## TiN(111), with a full layer of O in the places of the next N, after adsorbing 12.9 Cl per nm², lateral cell area of 0.93 nm²
r²SCAN+rVV10 results
remark: a rebuilt layer, which a real surface needn't reach; from a provisional projection
average ICOHP of the Cl-Ti bonds for added Cl coordinated to 1 Ti: -4.95 eV
avg. Cl-Ti bond order from ICOBI, added Cl on 1 Ti: 1.09